With r2SCAN+rVV10, we obtain for the band of the antisymmetric C-H stretch of CH3 bonded to N (the highest in wavenumber of 3 such; 2 modes per cell) at the reacting site after the step SiMe2(NMe2)2 → SiMe2(NMe2)* + NMe2* on bare (-111) surface of monoclinic HfO2 (1.3 nm² cell) (remark: not checked against measurements; the product may have lower forms) an I_IR per cell (E ⊥ surface) of 3.1 km/mol.